Calculated properties

DFT (PBEsol) gives Co6ZnGaSn4 (space group P6/mmm) a ρ_calc of 8.475 g/cm^3, a mean distance to the closest neighbouring atom of 2.551 angstrom, an a of 5.089 angstrom, a lattice parameter c of 8.417 angstrom and a mean Sn-site bond distance (CN = 6) of 2.566 angstrom.
DFT (r2SCAN) gives AgGaPH (space group No. 156) a ρ_calc of 5.420 g/cm^3, a mean distance to the closest neighbouring atom of 2.006 angstrom, an a of 3.713 angstrom, a lattice parameter c of 5.376 angstrom and a mean Ag-site bond distance (CN = 3) of 2.356 angstrom.